Compound & Space group & System & Theory & Remark & Equilibrium log₁₀[c$_{pair}$/(c$_{1}$ c$_{2}$)] in dilute solution at 100 °C (c$_{1}$ and c$_{2}$ for unpaired atoms, all concentrations per host atom) & Equilibrium log₁₀[c$_{pair}$/(c$_{1}$ c$_{2}$)] in dilute solution at 400 °C (c$_{1}$ and c$_{2}$ for unpaired atoms, all concentrations per host atom) \\
\hline
Ir & Fm-3m & O-O pair (O off-centre on a vacant Ir site), 108-site supercell & DFT (r2SCAN) & not checked against measurements; may include binding to the vacancy beside O; the two sharing one site, which wasn't tried, may be lower; the interaction reaches far, so further shells and periodic images may matter; only an order of magnitude, with no vibrational entropy & 9.4 & 5.2 \\